C$_{8}$H$_{6}$O$_{2}$ (space group No. 14) | r2SCAN+rVV10 | formation energy: -0.18 eV per atom
La$_{2}$RuZn$_{2}$ (space group No. 12) | r2SCAN | formation energy: -0.35 eV per atom
Sr$_{2}$PuRuO$_{6}$ (space group No. 14) | r2SCAN+U | formation energy: -2.75 eV per atom
CuCoMnO$_{4}$ (space group No. 91) | r2SCAN+U | formation energy: -1.40 eV per atom
Ba6Ag16N (space group Im-3m) | r2SCAN | formation energy: -0.24 eV per atom
PSeAt (space group No. 14) | r2SCAN+rVV10 | formation energy: -0.01 eV per atom
La$_{4}$Pd$_{2}$Sn$_{5}$ (space group No. 12) | r2SCAN | formation energy: -0.92 eV per atom
ordered RhGa$_{0.5}$Al$_{0.5}$ (space group No. 123) | r2SCAN | formation energy: -0.95 eV per atom
Ac$_{4}$IrBr$_{5}$ (space group No. 71) | r2SCAN+rVV10 | formation energy: -1.76 eV per atom
Na5CeSe4 (space group Immm) | r2SCAN+rVV10 | formation energy: -1.48 eV per atom
Zr$_{3}$Co$_{2}$ (space group No. 12) | r2SCAN | formation energy: -0.19 eV per atom
Fe$_{5}$Cu (space group No. 65) | r2SCAN | formation energy: 0.08 eV per atom
Ni3Bi4 (space group C2/m) | r2SCAN | formation energy: 0.02 eV per atom
Zr$_{4}$RhGe (space group No. 97) | r2SCAN | formation energy: -0.66 eV per atom
Cu$_{2}$CrCl$_{6}$ (space group No. 2) | r2SCAN+U+rVV10 | formation energy: -1.02 eV per atom
Ba$_{4}$Ni (space group No. 43) | r2SCAN | formation energy: 0.03 eV per atom